Calculated properties

- WMo2SSe5 (space group Cm): LDA (remark: doubtful) m_e* 0.57 m_0
- Co2Cu2Ni (space group I4mm, #107): HISS calculated band-gap energy 0.00 eV
- As3B4Ga2Sb3 (space group P3m1, #156), substitutional Be impurity at the B site (BeB) (site 3 of 4), 1 in 12: GGA-PBEsol (remark: doubtful) ΔE_sub -0.18 eV
- AsIn7P6 (space group Imm2, #44), substitutional S impurity at the P site (SP) (site 3 of 3), 1 in 12: PBEsol+D3(BJ) calculated E_gap (HOMO-LUMO) 0.000 eV